Calculated properties

According to r2SCAN meta-GGA, a Zn atom (bonded to 3 O and 1 H; to 4 O without the defect; 1.80 Å from the defect) at an O vacancy holding two H (charge +2; as one H on metal and a hydroxyl; the missing O was bonded to 1 In, 1 Ga and 2 Zn; nearest metals Ga at 1.9 Å, Zn at 2.0 Å, In at 2.6 Å, Ga at 3.3 Å and Zn at 3.5 Å) in a-In–Ga–Zn–O with cation ratio In:Ga:Zn = 1:1:4 (remark: not checked against measurements; a learned potential made the glass; the structure isn't a minimum in HSE06; without the cell's charged background, about 0.2 eV higher per unit of positive charge; with the core hole its sign may differ) has an initial-state Zn 1s binding-energy shift (relative to its element's mean in the defect-free film) of 0.74 eV and an initial-state Zn 1s binding-energy shift (relative to the same atom without the defect) of 0.70 eV. At the HSE06 ΔSCF on r²SCAN geometries level, the vacancy-F pair (VSi–FC) in 4H-silicon carbide [P63mc] (4H polytype, charge -3, on the Si site with 4 C at 1.88 to 1.89 Å and the C site with 4 Si at 1.88 to 1.90 Å, atom: Si with 1 F at 1.62 Å and 3 C at 1.83 to 1.88 Å, 1.6 Å from the defect) (remark: such values missed their lab check; the frozen core may make Si's shifts 10 to 20% too large) shows a core-level Si 2p binding-energy shift (relative to the same site in the perfect crystal) of -0.21 eV and a core-level Si 2p binding-energy shift (relative to the mean over Si's sites in the perfect crystal) of -0.23 eV. According to r2SCAN meta-GGA, an In atom (bonded to 6 O; 2.42 Å from the defect) at an O vacancy holding two H (charge +2; as one H on metal and a hydroxyl; the missing O was bonded to 4 In; nearest metals In at 2.0 Å, In at 2.3 Å, In at 2.4 Å, In at 2.9 Å and In at 4.0 Å) in amorphous In2O3 (remark: not checked against measurements; a learned potential made the glass; without the cell's charged background, about 0.2 eV higher per unit of positive charge; with the core hole its sign may differ) has an initial-state In 1s binding-energy shift (relative to its element's mean in the defect-free film) of 0.01 eV and an initial-state In 1s binding-energy shift (relative to the same atom without the defect) of 0.57 eV. At the r2SCAN meta-GGA level, a near-interface V_Al in a pseudomorphic Al0.25Ga0.75N/GaN(0001) heterostructure (3.5 Å into Al0.25Ga0.75N from interface 2, N-face GaN (000-1) / Al0.25Ga0.75N, 4-fold N coordination) (remark: one site in one model; the defect moves or rebonds away from this site; the same calculation in HSE06 missed its lab check) shows a transition level above valence band of GaN (+3/0) of 0.09 eV. According to HSE06 hybrid DFT, a Cu atom occupying a La lattice site (CuLa) in hexagonal lanthanum oxide [P-3m1] (charge +1, spin 1/2, about C1 symmetry, nucleus: O with 4 La at 2.37 to 2.45 Å, 2.92 Å from the atom with the most spin) (remark: a lower, rearranged state exists) has a net p spin on the atom (in its PAW sphere) of 0.025 electrons. At the PBEsol on HSE06 geometries level, a Cd atom occupying a Ga lattice site (CdGa) in wurtzite gallium nitride (charge 0, spin 1/2, about Cs symmetry, nucleus: Cd with 4 N at 2.14 to 2.26 Å, part of the defect, 2.26 Å from the atom with the most spin) (remark: the isotropic part lacks core polarization) shows an isotropic ¹¹¹Cd hyperfine coupling a of 126 MHz and an axial ¹¹¹Cd hyperfine coupling b (A∥ = a + 2b) of -26.7 MHz. According to HSE06 hybrid DFT, a V_N–H complex near the SiO2/polar GaN interface (interface 1 (SiO2 on Ga-polar GaN(0001)), 1.3 Å into the GaN) (remark: one site in one model; the passivant doesn't stay bonded at the defect; its depth differs with its charge) has a net spin moment (charge state +4) of 0.00 μB, a length of the H atom's shortest bond, to O (charge state +4) of 0.970 Å and an intrinsic atomic orbital (IAO) charge of the H atom (charge state +4) of 0.44 e. According to r²SCAN on HSE06 geometries, a Be atom occupying an Al lattice site (BeAl) in sapphire (alumina) (charge +2, spin 3/2, about C3 symmetry, nucleus: Al with 6 O at 1.85 to 1.97 Å, 1.92 Å from the atom with the most spin, mean of 3 alike) has a net spin on the atom (in its Voronoi cell) of -0.006 electrons.